DFT results

Fr₄BrCl₃ (Cmmm, No. 65) / r2SCAN+rVV10 / calculated Eg^dir: 4.57 eV / bandgap calculated with spin–orbit coupling (SOC): 4.36 eV / calculated lowest direct energy gap with spin–orbit effects: 4.38 eV
NpSCl (Pmmn, No. 59) / r2SCAN+rVV10 / formation enthalpy: -2.24 eV/atom